According to HSE06, a Ca_Hf center in monoclinic HfO2 (in the q = -2 charge state) has a d(Ca–O) to the closest O atom of 2.18 Å, a k_stretch(Ca–O) for the nearest O of 5.3 eV/Å², a separation of calcium from its 2nd nearest neighbouring oxygen atom of 2.19 Å, a k_stretch(Ca–O) for the 2nd closest O atom to Ca of 4.9 eV/Å², a 3rd shortest Ca–O interatomic distance of 2.25 Å and a k_stretch(Ca–O) for the 3rd nearest O of 3.8 eV/Å².
At the r2SCAN on r2SCAN+rVV10 geometries level, a slab model of the tetragonal Hf0.5Zr0.5O2 (001) surface (P42/nmc, free-standing, 4 cation layers) (indexing cell: 3.6 × 3.6 × 5.2 Å, cation order: alternating Hf/Zr planes, H2O coverage: 2 per 26 Å² cell on each face) (remark: not checked against measurements) shows a relative energy of the parent bulk polymorph, referenced to bulk monoclinic P21/c of 113.7 meV per cation.
At the transition-state theory on r2SCAN+rVV10 level, the reaction Ru(EtCp)2 → Ru(EtCp)* + EtCp* (Ru(EtCp)2 = bis(ethylcyclopentadienyl)ruthenium) at a full inhibitor layer of butanethiol (bound by BuSH → C4H9S* + ½ H2; 5.9 per nm²) on clean (110) facet of Mo (surface cell area 1.54 nm², p = 10 Pa) (remark: not checked against measurements; from a constrained structure, not a true saddle; the final products' energy is unknown; the inhibitors move aside, over an unknown barrier; with estimated vibrations) shows a log10 of the net rate per site in s⁻¹ at 150 °C, ignoring competing reactions of -91.0, a log10 of the net rate per site in s⁻¹ at 250 °C, ignoring competing reactions of -73.9 and a log10 of the net rate per site in s⁻¹ at 350 °C, ignoring competing reactions of -62.2.
At the PBEsol level, the band of the scissor of NH2 bonded to Hf and Si (one mode per cell) at the reacting site after the step N-H* + Hf(NEtMe)4 → N-Hf(NEtMe)3* + HNEtMe on α-cristobalite SiO2(101) with 4.9 NH2 per nm² (1.6 nm² cell) (remark: such values missed their lab check in r2SCAN+rVV10; one of several forms of this termination; the product may have lower forms) shows a vibrational frequency in the harmonic approximation of 1537 cm⁻¹.
According to LAK on r2SCAN geometries, an O atom (bonded to 1 In, 2 Ga and 1 Zn; 3.55 Å from the defect) at an O vacancy (charge +2; the missing O was bonded to 2 In and 2 Zn; nearest metals In at 2.0 Å, Zn at 2.4 Å, In at 2.7 Å, Zn at 2.8 Å and In at 3.4 Å) in amorphous In-Ga-Zn oxide (In:Ga:Zn = 4:1:1) (remark: such values missed their lab check; a learned potential made the glass; includes a lasting rearrangement of the glass) has a nuclear quadrupole coupling constant C_Q of ¹⁷O of 4.41 MHz.
At the PBEsol on HSE06 geometries level, a Tl_Si center in Si (charge 0, spin 1/2, about C3v symmetry, nucleus: Si with 3 Si at 2.33 Å and 1 Tl at 2.64 Å, with the most spin) (remark: probably depends on the cell's size; the isotropic part lacks core polarization) shows a ²⁹Si Fermi contact term of -22.7 MHz and an axial component b of the ²⁹Si hyperfine tensor (A∥ = a + 2b) of -15.5 MHz.
At the HSE06 level, a N_i center in m-ZrO2 (charge +2, spin 1/2, about C1 symmetry, nucleus: Zr with 7 O at 2.03 to 2.28 Å, 2.96 Å from the atom with the most spin) (remark: the isotropic part is numerically unsure by about 3 MHz; the isotropic part lacks core polarization) shows a ⁹¹Zr principal hyperfine coupling constant of smallest magnitude of -12.1 MHz, a ⁹¹Zr hyperfine interaction tensor eigenvalue of second-largest magnitude of -12.3 MHz and a largest-magnitude principal value of the ⁹¹Zr hyperfine tensor of -17.9 MHz.
At the detailed balance with unit sticking on optB88-vdW//rev-vdW-DF2 level, the cyclo[C(CHCH2)CHCHCHCHCH] surface species on ruthenium (10-11) (remark: the same calculation in rev-vdW-DF2 missed its lab check on binding energies) shows a base-10 logarithm of the desorption rate constant in s⁻¹ at 200 °C of -20.5, a base-10 logarithm of the desorption rate constant in s⁻¹ at 300 °C of -13.4 and a base-10 logarithm of the desorption rate constant in s⁻¹ at 400 °C of -8.5.
At the r2SCAN level, the β-Ga2O3 twin boundary with twin plane (-203) (remark: not checked against measurements) shows a bulk work of separation W_sep for the same planes as the GB of 2.92 J m-2.
According to RPBE//PBE0-D3(BJ), the gas-phase reaction CH3CH2CHCH2 → CH3CHCHCH2 + H (remark: not checked against measurements) has a 298 K enthalpy of reaction of 314.8 kJ/mol.
According to r2SCAN, an In atom (bonded to 5 O at 2.10 to 2.20 Å) in amorphous InGaZnO4 (a-InGaZnO4) (undefected host, quenched structure no. 1) (remark: such values missed their lab check, which had only other elements; a learned potential made the glass; the sign means little, as η is near 1) has a ¹¹⁵In C_Q of -156 MHz and a ηQ of 0.91.
At the RPBE level, a C_i center in Co in Fm-3m (ferromagnetic, lowest-energy site, C coordinated by 6 Co, referenced to CH4 with H2 released) (remark: this method missed its lab check on heats of solution) shows an E_sol (no ZPE) of 1.96 eV and an E_sol (with ZPE) of 1.43 eV.
At the transition-state theory on rev-vdW-DF2//r2SCAN+rVV10 level, the reaction N-H* + PH3 → N-PH2* + H2 on NH2/OH/NH-terminated amorphous Si2N2O (1.7, 3.4 and 3.4 groups/nm², respectively) (surface cell area 1.18 nm², p = 10 Pa) (remark: this method missed its lab check on sticking probabilities; its edge-sharing tetrahedra may be unusually reactive; one patch of a glass that a learned potential made; the slab has a lower form) shows a log10 of the net rate per site in s⁻¹ at 150 °C, ignoring competing reactions of -22.7, a log10 of the net rate per site in s⁻¹ at 250 °C, ignoring competing reactions of -18.4, a log10 of the net rate per site in s⁻¹ at 350 °C, ignoring competing reactions of -15.4 and a log10 of the net rate per site in s⁻¹ at 450 °C, ignoring competing reactions of -13.3.
According to transition-state theory on ωB97M-V//r2SCAN+rVV10, the reaction O-H* + Ru(dmbd)(CO)3 → O-Ru(CO)3(dmbd·H)* (Ru(dmbd)(CO)3 = tricarbonyl(2,3-dimethylbutadiene)ruthenium) on amorphous Al2O3 surface with an OH density of 7.2 nm⁻² (surface cell area 1.11 nm², p = 10 Pa) (remark: r2SCAN+rVV10 missed its lab check on sticking probabilities; a lower path may exist; one patch of a glass that a learned potential made; the product can fall back, so it assumes a further step that takes 1 s; the slab has a lower form; with estimated vibrations) has a log10 of the net rate per site in s⁻¹ at 150 °C, ignoring competing reactions of -12.2, a log10 of the net rate per site in s⁻¹ at 250 °C, ignoring competing reactions of -12.7, a log10 of the net rate per site in s⁻¹ at 350 °C, ignoring competing reactions of -13.0 and a log10 of the net rate per site in s⁻¹ at 450 °C, ignoring competing reactions of -13.2.
At the r2SCAN+rVV10 level, the polar Pca2₁ phase of Hf0.75Zr0.25O2 with 12.5 cat.% La and compensating vacancies on 3.12% of O sites (fully relaxed, single Hf21Zr7La4O62 SQS) (remark: not checked against measurements) shows an a-axis lattice parameter of 5.278 Å, a b-axis lattice constant of 5.101 Å and a c-axis lattice constant of 5.153 Å.
At the RPBE on rescaled r2SCAN geometries level, a free-standing 0.68 nm thick (110) film of WSi2 in I4/mmm (3 atomic layers, with 5.6 H atoms/nm² adsorbed in an ordered layer on the top face, 300 K, current along [1-1-1]) (remark: not checked against measurements) shows a G_ball/W of 5.80 G₀/nm, a specific ballistic conductance Gb/A of 0.653 ×10¹⁵ S/m², a ballistic G/A as a fraction of the bulk value of 4.10, a σ/σ_bulk in the constant relaxation time approximation with τ = τ_bulk of 1.81 and a ballistic conductance ratio G/G_clean (same crystallographic direction) of 0.793.
According to DD-r2SCAN, a V_P center in InP (spin magnetic moments of 0 and 1 μB in charge states +1 and 0, respectively) (remark: one charge is never the lowest (negative U)) has a configuration coordinate displacement ΔQ for the +1/0 transition of 6.81 amu^½ Å and a largest single-atom relaxation between charge states +1 and 0 of 0.58 Å.
According to rev-vdW-DF2//r2SCAN+rVV10, tricarbonyl(2,3-dimethylbutadiene)ruthenium adsorbed on β-Si3N4(0001) slab carrying 6.0 OH and 6.0 NH surface groups per nm² (surface cell area 1.50 nm²) (remark: not checked against measurements; the slab has a lower form) has a molecular E_ads, negative for exothermic adsorption of -0.54 eV.
At the PBE0-D3(BJ)//ωB97X-D3(BJ) level, the vapor-phase elimination of atomic Cl from GaCl2(NSi2H6) to give GaCl(NSi2H6) (remark: not checked against measurements) shows a bond dissociation energy at 0 K of 4.21 eV.
At the scalar-relativistic Hartree-Fock level, an isolated pair of neutral Sb and Au atoms (lowest electronic state found, relative to the separate atoms) (remark: not checked against measurements) shows an interaction potential at an internuclear distance of 0.9 Å of 529.0 eV, an interaction potential at an internuclear distance of 1 Å of 337.6 eV, an interaction potential at an internuclear distance of 1.1 Å of 219.7 eV, an interaction potential at an internuclear distance of 1.2 Å of 143.7 eV, an interaction potential at an internuclear distance of 1.3 Å of 93.40 eV and an interaction potential at an internuclear distance of 1.4 Å of 60.17 eV.
According to HSE06 ΔSCF on r2SCAN geometries, the nearest metal to an H on metal at interstitial H (charge -1) in amorphous indium-zinc oxide (5:1 In:Zn) (remark: not checked against measurements; a learned potential made the glass; without the cell's charged background, about 0.2 eV higher per unit of positive charge; some sites include a lasting rearrangement of the glass; most sites probably have a lower form) has an In 3d binding energy minus its mean value in the defect-free film (averaged over 7 In sites) of -0.23 eV, a lower end of the range of In 3d binding-energy shifts ΔEb at 7 In sites (zero at the In mean of the film without defects) of -0.80 eV, a highest In 3d core-level shift among 7 In sites, relative to the mean In 3d binding energy of the defect-free film of 0.21 eV, a mean In 3d binding-energy shift of the 3 sites coordinated by 4 O and 1 H, referenced to the mean for In in the defect-free film of -0.31 eV and a mean In 3d binding-energy shift of the 4 sites coordinated by 5 O and 1 H, referenced to the mean for In in the defect-free film of -0.17 eV.
At the RPBE//rev-vdW-DF2 level, the reaction Ni(acac)2* → Ni(CH3C(O)CC(CH3)O)(acac)* + H* on Al/Ni-terminated NiAl(110) precovered with 2.4 CH3 per nm² (1.64 nm² cell, acac: acetylacetonate) (remark: any barrier to entering the layer is left out) shows a transition-state energy relative to the gas-phase reactant of 2.71 eV.